formula	space group	system	method	remark	Hf-177 isotropic HFCC [MHz]	¹⁷⁷Hf anisotropic hyperfine parameter b (A∥ = a + 2b) [MHz]
monoclinic hafnium(IV) oxide	-	N-N pair (N(O)–N(O)), charge +2, spin 1, on the O site with 3 Hf at a mean 2.08 Å and the O site with 3 Hf at a mean 2.08 Å, about C1 symmetry, nucleus: Hf with 6 O at 2.03 to 2.27 Å and 1 N at 2.33 Å, 3.11 Å from the atom with the most spin, mean of 2 alike	HSE	the isotropic part lacks core polarization	33.6	3.15
ordered Hf₀.₅Zr₀.₅O₂	No. 7	C substituting for O, polar orthorhombic phase, Hf and Zr in alternate (001) planes, charge +1, spin 1/2, on the O site with 2 Hf and 2 Zr at a mean 2.19 Å, about C1 symmetry, nucleus: Hf with 6 O at 2.02 to 2.36 Å and 1 C at 2.53 Å, 2.53 Å from the atom with the most spin	HSE	this charge is never the stable one; the isotropic part lacks core polarization	28.8	6.87
zircon-type hafnium(IV) silicate	-	vacancy-H pair (V(O)–Hᵢ), charge 0, spin 1/2, about Cs symmetry, nucleus: Hf with 7 O at 2.12 to 2.25 Å, with the most spin	r2SCAN on HSE06 geometries	hardly checked against measurements for such a metal; this charge is never the stable one; the orbital term is left out, and may be large; the isotropic part lacks core polarization	61.4	8.12